When Mg2ZnAs2 in P3m1 is calculated with DFT-r2SCAN, the net moment is 0.00 μB/atom. We ran DFT-r2SCAN on Cs2 K1 O6 Os1 in C2/m, No. 12 and found that its net moment is 0.00 μB/atom. We ran DFT-r2SCAN on Ga1 Mn2 Ti1 V1 in I4mm, No. 107 and found that its energy of formation is -0.29 eV/atom. When In3 La1 Mg1 Pt1 in Cmcm, No. 63 is calculated with DFT-r2SCAN, the energy of formation is -0.67 eV/atom. We ran r²SCAN+U+rVV10 on Bi1 Cl1 Fe1 O3 Tl1 in P4/nmm, No. 129 and found that its density is 7.74 g/cm³ and its energy above competing phases is 92 meV/atom. We ran DFT-r2SCAN on cesium zinc borate fluoride (CsZn2(BO3)F2) in R32, No. 155 and found that its density is 3.80 g/cm³, its energy above competing phases is 14 meV/atom and its cohesive energy is 4.61 eV/atom. When Au1 La1 Pt1 in Imma, No. 74 is calculated with r²SCAN+rVV10, the bulk modulus is 131 GPa. When Mn1 O5 V3 in P21/m, No. 11 is calculated with r²SCAN+U, the volume is 10.1 Å³/atom. When Cs1 Ta1 Te4 Tl2 in I-42m, No. 121 is calculated with r²SCAN+rVV10, the volume is 39.0 Å³/atom. We ran rev-vdW-DF2 on Ag1 K1 Se1 in P4/nmm, No. 129 and found that its energy of formation is -0.68 eV/atom. When tetragonal lithium ytterbium fluoride (U: 3, valence: 3) is calculated with r²SCAN+U, with Yb³⁺ and U = 3 eV, the position of the highest filled 4f level by r2SCAN+U is -0.2 eV and the position of the lowest empty 4f level by r2SCAN+U is 3.7 eV. When potassium disulfide (K2S2) in P-62m, No. 189 is calculated with DD-r²SCANH, the theoretical band gap is 4.02 eV. We ran DFT-r2SCAN on Ac2 Pt3 Si5 in Ibam, No. 72 and found that its energy of formation is -0.98 eV/atom. We ran DFT-r2SCAN on iron monosilicide (FeSi) in P21/c, No. 14 and found that its largest atomic moment is 1.49 μB, its magnetisation is 0.00 T, its size of the spin polarisation at Fermi level is 0.0 % and its lead of parallel spins over the best other order is -26 meV per magnetic atom. When FeSi (phase not stated) is measured, the saturation moment per atom is 0.1 μB (5 K, disordered alloy, per Fe atom, magnetisation measurements). We ran PBE force theorem, Monte Carlo on perovskite KNiF3 in Pm-3m (transition: Néel) and found that its Néel temperature by the force theorem is 534 K. When KNiF3 (Pm-3m) is measured, the Néel temperature is 246 K (perovskite, single crystal). We ran QSGW on Ca1 Na1 Sb1 in F-43m, No. 216 and found that its theoretical band gap is 3.11 eV.